DFT results

Q: What does rMGGAC give for Fr6Te2SeS [P3]?
A: The computed band gap is 2.2 eV.

Task: estimate the MACE-MPA-0 (machine-learned potential) result for Ca4BiTe2Br [I4/mmm] (at 1.5 GPa) (remark: without LO-TO splitting).
Answer: highest zone-center phonon frequency 182 cm⁻¹